Simulation summary

Fe8In in I4/mmm by DFT (r2SCAN) → density 8.097 g cm⁻³, average nearest-neighbor distance 2.451 Å, cell length a 8.776 Å, cell parameter along the c axis 2.991 Å, mean distance d_avg of the 8 nearest atoms from the In site 2.663 Å
Sc2Zr2CoNiZn2 in I4mm, at 8 GPa by hybrid DFT (HSE06) → lowest optical phonon frequency at Γ (imaginary shown as negative) 97.76 cm^-1